Simulation summary

Compound  Space group  Case  Method  Remark  Result
gas-phase reaction VF3 → VF2 + F  -  -  a collision-limit estimate on CCSD(T)//PBE0-D3(BJ)  not checked against measurements; the program warned about an electronic state  log10 of an upper bound on the high-pressure rate constant in s⁻¹ (200 °C) -36.2; log10 of an upper bound on the high-pressure rate constant in s⁻¹ (300 °C) -27.1; log10 of an upper bound on the high-pressure rate constant in s⁻¹ (400 °C) -20.7
As + As system (two neutral atoms in free space)  -  lowest electronic state found, classical scattering by the repulsive part of the potential, by centre-of-mass energy  scalar-relativistic ωB97M-V  not checked against measurements  momentum-transfer cross section (at 100 eV) 3.92 Å²; momentum-transfer cross section (at 300 eV) 2.44 Å²; momentum-transfer cross section (at 1000 eV) 1.37 Å²; momentum-transfer cross section (at 3000 eV) 0.709 Å²
otherwise clean Si(001)-2×1 with its in-plane lattice constant strained by −3.0%  -  reaction GeH3* → GeH2* + H* (decomposition of an adsorbed fragment; the group's H moves to a surface Si atom that is two bonds from its site, and its Ge atom bonds to a surface Si atom that is bonded to its site) at the two atoms of one dimer (Si-GeH3 and Si-H), 2.22 nm² cell  RPBE//r2SCAN+rVV10  not checked against measurements; a bare dimer is flat rather than buckled in some state  reaction energy (to the product, at the best site found) -0.87 eV
gaseous CoFCl2⁺  -  quartet, rearranged, cation of: dichlorofluorocobalt  ωB97X-D3(BJ)  -  zero-point energy 0.108 eV
organosilicate glass (SiCOH) with one methyl group to each Si (modelled as Si22C22O33H66)  -  one Ne atom, at one cell's bottleneck, centred 1.56 Å from the nearest atom of the undisturbed glass, closest contact Ne to H 2.48 Å, at the transition state  r2SCAN+rVV10  the glass is a bond-switching model  harmonic wavenumber of the guest with the glass held still (highest mode) 140 cm-1; harmonic wavenumber of the guest with the glass held still (2nd highest mode) 70 cm-1
loss of one Cl atom from adsorbed Al(CH3)2ClI to the Al/Sc-terminated Al3Sc(111) surface, leaving Al(CH3)2I* and Cl*  -  -  harmonic transition-state theory on optB88-vdW//rev-vdW-DF2  the same calculation in rev-vdW-DF2 missed its lab check on barriers  log10 of the forward rate constant in s⁻¹ (200 °C) 9.0; log10 of the forward rate constant in s⁻¹ (300 °C) 9.5; log10 of the forward rate constant in s⁻¹ (400 °C) 9.9; log10 of the backward rate constant in s⁻¹ (300 °C, per site at unit coverages) 8.4
α-Al2O3  -  Mo replacing Al, charge +3, no free-carrier scattering, 1e20 defects/cm³, averaged over directions  r2SCAN + T-matrix and Boltzmann transport  this method missed its lab check on dopants that give free carriers; may not be converged in the phonon mesh  lattice thermal conductivity at 300 K (with only the defect's mass change) 31.7 W/(m K)
CH3NH2(a) → CH3(a) + NH2(a) on the molybdenum (110) surface  -  -  harmonic transition-state theory on RPBE//rev-vdW-DF2  a lower path, on which other bonds change too, may exist; probably too high; only an estimate, as no saddle converged  log10 of the forward rate constant in s⁻¹ (200 °C) -4.8; log10 of the forward rate constant in s⁻¹ (300 °C) -1.8; log10 of the forward rate constant in s⁻¹ (400 °C) 0.3; log10 of the backward rate constant in s⁻¹ (300 °C, per site at unit coverages) -10.3; log10 of the reaction probability per collision from the gas (300 °C) -13.0
gaseous tetraethylgermane (GeEt4)  -  C atom (bonded to 2 H, C and Ge; one of 4 alike), isolated molecule  RPBE ΔSCF on r2SCAN+rVV10 geometries  -  core-level C 1s binding energy (from the vacuum level, calibrated to one measured line) 289.59 eV; core-level C 1s binding-energy shift (relative to C bonded to 4 H in gaseous CH4) -1.25 eV
gaseous C2H5Cl⁺  -  doublet, cation of: chloroethane  ωB97X-D3(BJ)  -  shortest C-H bond length 1.087 Å; longest C-H bond length 1.098 Å; C-C distance 1.614 Å; C-Cl bond length 1.718 Å
gaseous SiF(NMe2)  -  name: (dimethylamido)fluorosilicon  ωB97M-V//ωB97X-D3(BJ)  -  Si 3s share of the orbital emptied by vertical ionization 42 %; Si 3p share of the orbital emptied by vertical ionization 32 %; F 2p share of the orbital emptied by vertical ionization 8 %; N 2p share of the orbital emptied by vertical ionization 7 %; C 2p share of the orbital emptied by vertical ionization 4 %; root-mean-square radius of the orbital emptied by vertical ionization 1.6 Å
4H-SiC  -  O–As defect pair (O_C–As_Si), in its lowest form at each charge  DD-r2SCAN  the pair may not be bound; not checked against measurements  relaxation volume (charge +3, Fermi level at the valence band top) 1.7 Å³; relaxation volume (charge +3, Fermi level at the conduction band bottom) 3.1 Å³; slope of the formation energy with tensile biaxial strain in the (001) plane (charge +3, Fermi level at the valence band top) -102 meV/%; slope of the formation energy with tensile strain under uniaxial stress along [100] (charge +3, Fermi level at the valence band top) -41 meV/%
the gas-phase reaction CoI(CO)4 → CoI(CO)3 + CO  -  -  ωB97M-V//PBE0-D3(BJ)  this method missed its lab check; unsure, as CCSD(T) disagrees; a ground state's spin is unsure  bond dissociation enthalpy at 298 K 15.6 kJ/mol; Gibbs energy of reaction at 298 K and 1 bar -38 kJ/mol; Gibbs energy of reaction at 500 K and 1 bar -75 kJ/mol; Gibbs energy of reaction at 700 K and 1 bar -111 kJ/mol
adsorbate-free Cu2O(111)  -  ordered monolayer of the phosphonic acid C6H6F9O3P (R-PO(OH)2 → RPO3H* + H*, R = 1H,1H,2H,2H-perfluorohexyl, H* on a surface anion), 3.23 molecules per nm², 1 per cell  r2SCAN+rVV10 on rev-vdW-DF2 geometries  not checked against measurements; a non-stoichiometric surface may be more stable; includes a rearrangement of the surface  reaction energy per molecule (from the uncoated surface and the gas, negative if favourable) -2.90 eV
Ga + Cs system (two neutral atoms in free space)  -  lowest electronic state found, head-on collision, by centre-of-mass energy  scalar-relativistic PBE0  not checked against measurements  distance of closest approach (at 1000 eV) 0.658 Å; distance of closest approach (at 3000 eV) 0.4663 Å
Cu  Fm-3m  Rh on Cu's site  r2SCAN + defect scattering theory  -  residual resistivity in the dilute limit 3.49 μΩ cm per at.%